DFT results

Calculations on the reaction C7H18NSi* → CH2* + C6H16NSi* at a full inhibitor layer of (diethylamino)trimethylsilane (bound by SiMe3(NEt2) → SiC7H18N* + ½ H2; 2.0 per nm²) on bare W(110) (1.48 nm² cell) with r²SCAN+rVV10 yield a Bader charge of the reacting W atom at the transition state of 0.24 e, a Bader charge of the reacting Si atom at the transition state of 2.63 e, a Bader charge of the reacting C atom at the transition state of -1.18 e and a Bader charge of the reacting N atom at the transition state of -1.44 e.